PBE gives a sheet of NbS2 an electron work function of 6.0 eV.
PBE predicts that a sheet of Mo2ReS5Se (uniaxial ε = +1% along the shortest lattice translation) has a calculated bandgap energy of 0.0 eV.
r²SCAN predicts that CsSnCl2Br perovskite (P4/mmm) (+3% biaxial strain parallel to (001)) has a volume per atom of 38 Å^3/atom.
Measurements on unstrained SiO2 (hexagonal, P3121) find a band gap of 8.9 eV (direct). HSE06@PBE gives alpha-quartz SiO2 (P3221) (biaxially strained by +2% in the (0001) plane, cell otherwise fixed) a calculated bandgap energy of 7.6 eV.